Simulation summary

Fe3PdNi4 [Pmma] by r2SCAN => density of states N(E) averaged over approximately E_F ± 0.4 eV 0.647 states/eV per atom, spin polarization P close to the Fermi level -57.42 %, largest on-site spin moment 3.144 Bohr magnetons
GdP (gadolinium phosphide) [No. 225], (110) facet, 10.0 Å thin film by PBEsol+SOC => workfunction 3.7 eV
CoPtCu2(100) surface [No. 139], 3.6 Å thin film by PBEsol => surface energy 2.1 J m⁻²
In2Ga2P3As [No. 156], neutral In-on-P antisite (In_{P}) (site 5 of 6), 48 atoms per supercell by PBEsol (remark: doubtful) => total magnetic moment per cell 0.094 Bohr magnetons
Sn4GeTe5(11-20) surface [No. 166], 8.8 Å thin film by mBEEF (remark: doubtful: it includes the strain energy of another functional's geometry) => surface energy 0.2 J m⁻²
K2FeGeTe4 [No. 121] by PBEsol => calculated energy of the lowest unoccupied state relative to the highest occupied state 0.046 eV
BaMnS2O8 [No. 150], neutral O interstitial (O_{i}), 36 atoms per supercell by r2SCAN => calculated largest energy gap near the Fermi level 3.956 eV, calculated energy of the lowest unoccupied state relative to the highest occupied state 3.956 eV
lithium azide (LiN3) [C2/m], (010) surface, 6.6 Å film by TASK => conduction band minimum below the vacuum level 0.8 eV
Ga3NP2 [Imm2], (010) surface, 10.9 Å film by r2SCAN+rVV10 => surface energy 1.1 J m⁻²
CdSn4Te5(100) surface [No. 79], 9.8 Å thin film by HISS (remark: doubtful: this k-mesh is coarse for a metal) => ionization potential 4.4 eV
ZnSiN2 (zinc silicon nitride) [No. 160] by HSE06+D3(BJ) => calculated largest energy gap near the Fermi level 2.116 eV, calculated energy of the lowest unoccupied state relative to the highest occupied state 2.116 eV
Hf3RhCo2(101) surface [No. 123], 11.9 Å thin film by N12 (remark: doubtful: it includes the strain energy of another functional's geometry) => surface energy 2.3 J m⁻²